r2SCAN predicts that ZnAuCoHf (space group I-4m2) has a calculated electronic band gap of 0.00 eV.